A substitutional nitrogen impurity at the silicon site in orthorhombic SrMgSi (space group Pnma) (growth conditions most conducive to defect formation) was studied in r2SCAN with HSE06 band edges, where its defect formation energy at mid-gap equals 1.84 eV. Within r2SCAN+rVV10 with HSE06 band edges, a substitutional oxygen impurity at the sulfur site in monoclinic Se$_2$S (space group C2) (growth conditions most conducive to defect formation) is found to have a defect formation energy at mid-gap of 1.23 eV. Within r2SCAN+rVV10 with HSE06 band edges, Ni substituting for Sn in Cu2HgSnTe2Se2 (space group C2) (optimal growth conditions for forming the defect) is found to have a defect formation energy at mid-gap of 0.79 eV. Within r2SCAN+rVV10 with HSE06 band edges, F on Te's site in AgMg2InTe4 (space group I-42m) (in the growth that favours it most) is found to have a defect formation energy at mid-gap of 2.03 eV. An oxygen-on-fluorine antisite defect in orthorhombic Ag$_2$Zr(SeO$_3$)$_2$F$_2$ (space group Cmce) (Wyckoff position 8f (0, 0.09, 0.12), chemical potentials set by the host's decomposition products) was studied in r2SCAN with HSE06 band edges (remark: further charges may be stable), where its defect formation energy at mid-gap equals 0.63 eV. Within r2SCAN with HSE06 band edges, the sulfur self-interstitial in wittichenite (BiCu$_3$S$_3$) (growth conditions most conducive to defect formation) (remark: further charges may be stable) is found to have a defect formation energy at mid-gap of 1.66 eV. Within r2SCAN+rVV10 with HSE06 band edges, La on Hg's site in HgZn2Se3 (space group Cc) (in the growth that favours it most) is found to have a defect formation energy at mid-gap of 1.62 eV. Within r2SCAN with HSE06 band edges, the boron self-interstitial in orthorhombic lead tetraborate (space group Pmn2$_1$) (growth conditions most conducive to defect formation) (remark: further charges may be stable) is found to have a defect formation energy at mid-gap of 3.21 eV. The tantalum vacancy in trigonal barium cadmium tantalate (space group P$\bar{3}$m1) (growth conditions most conducive to defect formation) was studied in r2SCAN with HSE06 band edges, where its defect formation energy at mid-gap equals 2.82 eV. Within r2SCAN with HSE06 band edges, interstitial H in Zn2Ge2As3P (space group C2) (in the growth that favours it most) is found to have a defect formation energy at mid-gap of 1.74 eV. The sulfur self-interstitial in orthorhombic Dy$_2$ZnS$_4$ (space group Pnma) (growth conditions most conducive to defect formation) was studied in r2SCAN with HSE06 band edges (remark: further charges may be stable), where its defect formation energy at mid-gap equals 0.85 eV. Within r2SCAN with HSE06 band edges, O on F's site in SrCaF4 (space group R-3m) (site 6c at 0 0 0.38, in the growth that favours it most) is found to have a defect formation energy at mid-gap of 1.21 eV. Within r2SCAN+rVV10 with HSE06 band edges, a substitutional selenium impurity at the antimony site in cubic Ca$_2$AuSb (space group Fm$\bar{3}$m) (growth conditions most conducive to defect formation) is found to have a defect formation energy at mid-gap of 1.37 eV. Within r2SCAN+rVV10 with HSE06 band edges, the sulfur vacancy in chalcostibite copper antimony disulfide (Wyckoff 4c, x = 0.12, y = 0.25, z = 0.32, in the chemical potential limit that most favors the defect) (remark: further charges may be stable) is found to have a defect formation energy at mid-gap of 1.72 eV. The titanium self-interstitial in tetragonal magnesium orthotitanate (space group P4$_1$22) (growth conditions most conducive to defect formation) was studied in r2SCAN with HSE06 band edges, where its defect formation energy at mid-gap equals -2.23 eV. Within r2SCAN with HSE06 band edges, hydrogen in an interstitial position in orthorhombic calcium stannate (space group Pnma) (growth conditions most conducive to defect formation) is found to have a defect formation energy at mid-gap of 0.11 eV.